Simulation summary

adsorbed CHNH on ε-TaN(10-11) (N termination) | rev-vdW-DF2 | d_min(C–Ta), adsorbate C to surface Ta: 2.20 Å | d_min(N–Ta), adsorbate N to surface Ta: 2.11 Å | d_C–H of the adsorbed species: 1.10 Å | d_C–N of the adsorbed species: 1.42 Å | d_N–H of the adsorbed species: 1.02 Å
dissociative electron capture by Hf(SiH3)Cl3 in the gas phase giving HfCl3 + SiH3⁻ | ωB97M-V//ωB97X-D3(BJ) (remark: not checked against measurements) | reaction threshold energy from thermochemistry at 0 K: 1.23 eV